Formula & Space group & Theory & Result \\
\hline
BaCdO$_{2}$ & Pnma, no. 62 & r²SCAN & average partial charge on barium by Bader partitioning 1.52 e; average partial charge on cadmium by Bader partitioning 1.14 e; average partial charge on oxygen by Bader partitioning -1.33 e \\
Ca$_{2}$Pt$_{4}$InGe$_{3}$ & P$\bar{4}$m2, no. 115 & r²SCAN & average partial charge on calcium by Bader partitioning 1.47 e; average partial charge on platinum by Bader partitioning -1.10 e; average partial charge on indium by Bader partitioning 0.64 e; average partial charge on germanium by Bader partitioning 0.28 e \\
Nb9Mo & P21/m & r²SCAN & average partial charge on niobium by Bader partitioning 0.08 e; average partial charge on molybdenum by Bader partitioning -0.69 e \\
C$_{28}$H$_{24}$CoN$_{4}$O$_{10}$ & P$\bar{1}$, no. 2 & r2SCAN+rVV10 & average partial charge on nitrogen by Bader partitioning -0.71 e; average partial charge on hydrogen by Bader partitioning 0.21 e; average partial charge on cobalt by Bader partitioning 1.45 e; average partial charge on carbon by Bader partitioning 0.23 e; average partial charge on oxygen by Bader partitioning -1.01 e \\
Ca$_{3}$Ir$_{6}$P$_{5}$ & Pmmn, no. 59 & r²SCAN & average partial charge on calcium by Bader partitioning 1.39 e; average partial charge on iridium by Bader partitioning -0.51 e; average partial charge on phosphorus by Bader partitioning -0.22 e \\
Ba2CaB18 & P4/mmm & r²SCAN & average partial charge on barium by Bader partitioning 1.43 e; average partial charge on calcium by Bader partitioning 1.59 e; average partial charge on boron by Bader partitioning -0.25 e \\
HfRu$_{2}$Al$_{10}$ & Cmcm, no. 63 & r²SCAN & average partial charge on hafnium by Bader partitioning 1.38 e; average partial charge on ruthenium by Bader partitioning -5.86 e; average partial charge on aluminum by Bader partitioning 1.03 e \\
La$_{2}$Mo$_{2}$N$_{5}$ & P4/mmm, no. 123 & r²SCAN & average partial charge on lanthanum by Bader partitioning 1.91 e; average partial charge on molybdenum by Bader partitioning 1.89 e; average partial charge on nitrogen by Bader partitioning -1.52 e \\
La$_{2}$CoSb$_{4}$ & P$\bar{4}$m2, no. 115 & r2SCAN+rVV10 & average partial charge on lanthanum by Bader partitioning 1.51 e; average partial charge on cobalt by Bader partitioning -0.24 e; average partial charge on antimony by Bader partitioning -0.70 e \\
CuMn$_{2}$S$_{4}$ & Fd$\bar{3}$m, no. 227 & r²SCAN & average partial charge on copper by Bader partitioning 0.62 e; average partial charge on manganese by Bader partitioning 1.35 e; average partial charge on sulfur by Bader partitioning -0.83 e \\
NpAl4 & Imma & r²SCAN & average partial charge on neptunium by Bader partitioning 0.79 e; average partial charge on aluminum by Bader partitioning -0.20 e \\
Ti$_{4}$Bi$_{2}$P & I4/mcm, no. 140 & r²SCAN & average partial charge on titanium by Bader partitioning 1.04 e; average partial charge on bismuth by Bader partitioning -1.17 e; average partial charge on phosphorus by Bader partitioning -1.82 e \\
ordered Cu$_{2}$In$_{0.5}$Al$_{0.5}$ & F$\bar{4}$3m, no. 216 & r²SCAN & average partial charge on copper by Bader partitioning -0.33 e; average partial charge on indium by Bader partitioning 0.32 e; average partial charge on aluminum by Bader partitioning 0.99 e \\
NiPdSn$_{4}$ & P4/mmm, no. 123 & r²SCAN & average partial charge on nickel by Bader partitioning -0.47 e; average partial charge on palladium by Bader partitioning -0.82 e; average partial charge on tin by Bader partitioning 0.32 e \\
Sr$_{3}$Ru$_{4}$Ge$_{4}$ & I$\bar{4}$3m, no. 217 & r²SCAN & average partial charge on strontium by Bader partitioning 1.36 e; average partial charge on ruthenium by Bader partitioning -0.61 e; average partial charge on germanium by Bader partitioning -0.41 e \\
Ba$_{3}$Br$_{5}$Cl & C2/c, no. 15 & r2SCAN+rVV10 & average partial charge on barium by Bader partitioning 1.59 e; average partial charge on bromine by Bader partitioning -0.79 e; average partial charge on chlorine by Bader partitioning -0.83 e \\
RbCdAsO$_{4}$ & P2$_{1}$/m, no. 11 & r²SCAN & average partial charge on rubidium by Bader partitioning 0.89 e; average partial charge on cadmium by Bader partitioning 1.35 e; average partial charge on arsenic by Bader partitioning 2.74 e; average partial charge on oxygen by Bader partitioning -1.25 e \\
Sr$_{4}$Ca$_{5}$Mg$_{2}$ & P2/m, no. 10 & r²SCAN & average partial charge on strontium by Bader partitioning 0.98 e; average partial charge on calcium by Bader partitioning -0.13 e; average partial charge on magnesium by Bader partitioning -1.61 e \\
Na$_{4}$CmO$_{4}$ & C2/m, no. 12 & r²SCAN & average partial charge on sodium by Bader partitioning 0.85 e; mean net Bader charge per curium atom 2.17 e; average partial charge on oxygen by Bader partitioning -1.39 e \\
Sc$_{2}$MgCo$_{2}$ & P4/m, no. 83 & r²SCAN & average partial charge on scandium by Bader partitioning 1.40 e; average partial charge on magnesium by Bader partitioning 1.28 e; average partial charge on cobalt by Bader partitioning -2.04 e \\
Hf$_{4}$CoAg & P4/mmm, no. 123 & r²SCAN & average partial charge on hafnium by Bader partitioning 0.61 e; average partial charge on cobalt by Bader partitioning -1.33 e; average partial charge on silver by Bader partitioning -1.11 e \\
Ag$_{3}$AuSe$_{2}$ & I4$_{1}$32, no. 214 & r²SCAN & average partial charge on silver by Bader partitioning 0.35 e; average partial charge on gold by Bader partitioning -0.10 e; average partial charge on selenium by Bader partitioning -0.47 e \\
Ca2PdIn6 & P-3m1 & r²SCAN & average partial charge on calcium by Bader partitioning 1.36 e; average partial charge on palladium by Bader partitioning -0.90 e; average partial charge on indium by Bader partitioning -0.30 e \\
Ba$_{2}$Pt$_{3}$Ga & Pmm2, no. 25 & r²SCAN & average partial charge on barium by Bader partitioning 1.32 e; average partial charge on platinum by Bader partitioning -0.99 e; average partial charge on gallium by Bader partitioning 0.31 e \\